First-principles data

DFT-PBEsol run on ZnMoN2 (P63/mmc), +0.75% biaxial strain in the (10-10) plane (remark: without LO-TO splitting) finished: highest Γ-point phonon frequency = 715 cm⁻¹
DFT-PBEsol run on MgPt2In intermetallic (Cmcm) finished: N(E) within ~0.2 eV of EF = 0.252 states/eV per atom, GH = 51.66 GPa, polycrystalline Young's modulus (Hill) = 139.3 GPa, isotropic Poisson ratio (VRH) = 0.348, longitudinal sound velocity vl (polycrystalline) = 4.066 km s⁻¹, vt (polycrystal) = 1.963 km s⁻¹
HSE06+BSE run on HfTiO4 (I41/amd) finished: binding energy Eb of the lowest-energy direct exciton = 0.497 eV, refractive index at λ = 589 nm from the Bethe–Salpeter equation = 2.228 [lab value: HfTiO4 (orthorhombic, Pbcn): refractive index = 2.2 (film, at 550 nm, annealed, XPS Hf:Ti 0.38:0.62)]
EAM (force field) run on W4Mo intermetallic (Fmmm), +0.8% uniaxial strain along [010] finished: energy relative to the unstrained structure = 1.222 meV atom⁻¹, uniaxial stress (+ tensile, − compressive) = 3.095 GPa
EAM (force field) run on TaPt intermetallic (Cmcm), -3% biaxial strain in the (010) plane finished: lowest zone-center optical phonon frequency (negative if imaginary) = 17.23 cm⁻¹
r²SCAN+rVV10 run on h-BN (P63/mmc) (remark: doubtful) finished: c = 6.525 Å [lab value: a = 2.504, c = 6.661 Å (hexagonal (layered))]
r²SCAN-L run on Mg2SnSiN4 (I-42m) finished: computed Eg^dir = 2.072 eV
GAM run on TiCuAl2 intermetallic (I-4m2) (remark: without LO-TO splitting) finished: highest Γ-point phonon frequency = 378 cm⁻¹
WC run on beryllium monoxide (F-43m), +3% biaxial strain in the (001) plane finished: energy relative to the unstrained structure = 12.60 meV atom⁻¹, ⟨σ∥⟩ (tension positive) = 9.307 GPa
DFT-PBEsol run on In2AlGaP3As (Cm), +1% biaxial strain in the (010) plane (remark: without LO-TO splitting) finished: highest Γ-point phonon frequency = 393 cm⁻¹
HISS run on In5NP4 (R3m), +1.5% uniaxial strain along [0001] finished: average volume per atom = 23 Å³ per atom
DFT (LDA) run on α-arsenic, -3% uniaxial strain along [11-20] finished: lowest zone-center optical phonon frequency (negative if imaginary) = 141.6 cm⁻¹
DFT-PBEsol run on SrZnWO5 (C2/c) finished: average volume per atom = 14 Å³ per atom
HSE12s run on Ag2TaAsO6 (P-1) finished: computed band gap = 3.5 eV
DFT-r2SCAN run on TaAu intermetallic (P21/m), on the lattice of VAu (remark: doubtful) finished: N(E) within ~0.2 eV of EF = 0.650 states/eV per atom
SevenNet-l3i5 (machine-learned potential) run on TiIrGeSi (Cmmm) finished: average volume per atom = 15 Å³ per atom
DFT-PBEsol run on GaBP2 (P-4m2) (remark: without LO-TO splitting) finished: highest Γ-point phonon frequency = 675 cm⁻¹
DFT-r2SCAN run on In3AlPAs3 (Pmm2), at 2 GPa finished: lowest zone-center optical phonon frequency (negative if imaginary) = 46.45 cm⁻¹
DFT-PBEsol run on Cu4InSn intermetallic (F-43m) finished: average volume per atom = 15 Å³ per atom
DFT-PBEsol run on Al2LaPtGa intermetallic (I4mm) finished: N(E) within ~0.2 eV of EF = 0.495 states/eV per atom, GH = 49.33 GPa, polycrystalline Young's modulus (Hill) = 127.2 GPa, elastic modulus C11 = 164.5 GPa, elastic modulus C12 = 48.95 GPa, elastic modulus C13 = 78.54 GPa
DFT-PBEsol run on yttrium hafnium zirconium arsenide (Y4Hf3ZrAs4) (C2/m) finished: bulk modulus K = 102 GPa
DFT-PBEsol run on Lu3GeS2 (P-3m1) finished: elastic modulus C33 = 138.9 GPa, elastic modulus C44 = 78.03 GPa, ħω_p (directional average) = 4.015 eV, basal-plane Drude plasma energy ħω_p = 4.234 eV, bare c-axis plasma frequency ωp,c = 3.535 eV, directionally averaged resistivity–mean free path product = 19.86 10⁻¹⁶ Ω m²
DFT-PBEsol run on Ga3AlAs2Sb2 (P3m1) finished: GH = 33.70 GPa, polycrystalline Young's modulus (Hill) = 85.03 GPa, elastic modulus C11 = 108.0 GPa, elastic modulus C12 = 40.61 GPa, elastic modulus C13 = 27.41 GPa, elastic modulus C33 = 128.5 GPa
optB88-vdW run on Ir2SeSF2 (Pm) finished: average volume per atom = 17 Å³ per atom